DFT results

| Formula | System | Theory | Remark | Result |
|---|---|---|---|---|
| clean tungsten (110) surface | reaction Hf(NMe2)4 → C8H23HfN4* + H* (by C-H scission; Hf(NMe2)4 = tetrakis(dimethylamido)hafnium) at a full inhibitor layer of butanethiol (bound by BuSH → C4H9S* + ½ H2; 6.1 per nm²), less one molecule per cell,, 1.48 nm² surface unit cell, gas-phase pressure of 10 Pa | transition-state theory on rev-vdW-DF2//r2SCAN+rVV10 | not checked against measurements; a higher saddle may lie on the way; an unconfirmed saddle; the reference layer relaxed to a lower form; with estimated vibrations | Arrhenius activation energy at 250 °C, relative to the adsorbed state 2.89 eV; log10 of the rate constant from the adsorbed state in s⁻¹ at 250 °C -19.3; log10 of the reactive sticking probability at 250 °C -34.1 |
| amorphous MoO3 with 4.1 OH per nm² (a model of molybdenum's native oxide) | reaction Ru(tmm)(CO)3 → Ru(tmm)(CO)2* + CO (Ru(tmm)(CO)3 = tricarbonyl(trimethylenemethane)ruthenium) at a full inhibitor layer of aniline (bound by aniline + OH* → C6H6N* + H2O; 2.7 per nm²), 1.46 nm² cell, gas at 10 Pa | transition-state theory on HSE06-D3(BJ)//r2SCAN+rVV10 | not checked against measurements; from a constrained structure, not a true saddle; one patch of a glass that a learned potential made; with estimated vibrations | Arrhenius activation energy at 250 °C, relative to the adsorbed state 1.84 eV; log10 of the rate constant from the adsorbed state in s⁻¹ at 250 °C -3.7; lg(k$_{rev}$/s⁻¹), T = 250 °C 7.8; log10 of the reactive sticking probability at 250 °C -14.0 |
| non-crystalline HfO$_2$ with 6.7 surface OH groups per square nanometer | reaction MoCl5 → MoCl4* + Cl* at a full inhibitor layer of trimethoxy(propyl)silane (bound by Si(nPr)(OMe)3 + H* → SiC5H13O2* + CH4O; 2.5 per nm²), 1.19 nm² surface unit cell, gas-phase pressure of 10 Pa | transition-state theory on r2SCAN+rVV10 | not checked against measurements; from a constrained structure, not a true saddle; one patch of a glass that a learned potential made; with estimated vibrations | Arrhenius activation energy at 400 °C, relative to the adsorbed state 1.29 eV; log10(A / s⁻¹) for the reaction from the adsorbed state at 400 °C 10.7; log10 of the rate constant from the adsorbed state in s⁻¹ at 400 °C 1.0; log10 of the reactive sticking probability at 400 °C -11.7 |
| clean platinum (111) surface | reaction [C4H9S]* + MoCl5 → Cl* + [C4H9S]MoCl4 at a full inhibitor layer of butanethiol (bound by BuSH → C4H9S* + ½ H2; 5.4 per nm²), 1.67 nm² surface unit cell, gas-phase pressure of 10 Pa | transition-state theory on optB88-vdW//r2SCAN+rVV10 | not checked against measurements; a lower path may exist; each molecule is taken to wait as the bound ion; from a constrained structure, not a true saddle; the adsorbed precursor is ionized, so this holds only at about one per cell; the top may be a constrained point on the way into the layer; with estimated vibrations | Arrhenius activation energy at 400 °C, relative to the adsorbed state 2.43 eV; log10 of the rate constant from the adsorbed state in s⁻¹ at 400 °C -6.3 |
| hydroxyl-covered wurtzite ZnO(0001) (bridging OH coverage 5.6 nm⁻²) | reaction [C6H6N]* + Ru(EtCp)2 → EtCp* + [C6H6N]Ru(EtCp) (Ru(EtCp)2 = bis(ethylcyclopentadienyl)ruthenium) at a full inhibitor layer of aniline (bound by aniline + OH* → C6H6N* + H2O; 4.9 per nm²), 1.44 nm² surface unit cell, gas-phase pressure of 10 Pa | transition-state theory on rev-vdW-DF2//r2SCAN+rVV10 | not checked against measurements; a surface atom is drawn up, over an unknown barrier; from a constrained structure, not a true saddle; the polar slab has an unscreened field; with estimated vibrations | Arrhenius activation energy at 250 °C, relative to the adsorbed state 5.53 eV; log10 of the rate constant from the adsorbed state in s⁻¹ at 250 °C -39.7; log10 of the reactive sticking probability at 250 °C -52.4 |
| bare Ru(0001) | reaction Rh(acac)3 → C15H20O6Rh* + H* (by C-H scission; Rh(acac)3 = tris(acetylacetonato)rhodium) at a full inhibitor layer of (dimethylamino)trimethylsilane (bound by SiMe3(NMe2) → SiC5H14N* + ½ H2; 1.9 per nm²), less one molecule per cell,, 1.57 nm² cell, gas at 10 Pa | transition-state theory on optB88-vdW//r2SCAN+rVV10 | not checked against measurements; a higher saddle may lie on the way; an unconfirmed saddle; with estimated vibrations | Arrhenius activation energy at 250 °C, relative to the adsorbed state 0.27 eV; log10 of the rate constant from the adsorbed state in s⁻¹ at 250 °C 10.5; lg(k$_{rev}$/s⁻¹), T = 250 °C 6.4; log10 of the reactive sticking probability at 250 °C 0.0 |
| non-crystalline Al$_2$O$_3$ with 7.2 surface OH groups per square nanometer | reaction O-H* + SiPh(OMe)3 → O-SiPh(OMe)2* + MeOH (SiPh(OMe)3 = trimethoxy(phenyl)silane), 2.22 nm² surface unit cell, gas-phase pressure of 10 Pa | transition-state theory on r2SCAN+rVV10 | this method missed its lab check on sticking probabilities; a higher saddle may lie on the way; an unconfirmed saddle; from a constrained structure, not a true saddle; one patch of a glass that a learned potential made; the saddle may be that of another motion; the slab has a lower form | Arrhenius activation energy at 250 °C, relative to the adsorbed state 1.12 eV; log10(A / s⁻¹) for the reaction from the adsorbed state at 250 °C 11.9; log10 of the rate constant from the adsorbed state in s⁻¹ at 250 °C 1.2; lg(k$_{rev}$/s⁻¹), T = 250 °C 0.8; log10 of the reactive sticking probability at 250 °C -4.9 |
| non-crystalline SiO$_2$ with 4.1 surface OH groups per square nanometer | reaction O-H* + NiCp2 → O-Ni(C5H5)* + CpH (NiCp2 = bis(cyclopentadienyl)nickel), 1.45 nm² surface unit cell, gas-phase pressure of 10 Pa | transition-state theory on HSE06-D3(BJ)//r2SCAN+rVV10 | r2SCAN+rVV10 missed its lab check on sticking probabilities; one patch of a glass that a learned potential made; the adsorbed and transition states count from slightly different forms of the surface; the reference surface relaxed to a lower form; the slab has a lower form | Arrhenius activation energy at 250 °C, relative to the adsorbed state 0.94 eV; log10 of the rate constant from the adsorbed state in s⁻¹ at 250 °C 3.3 |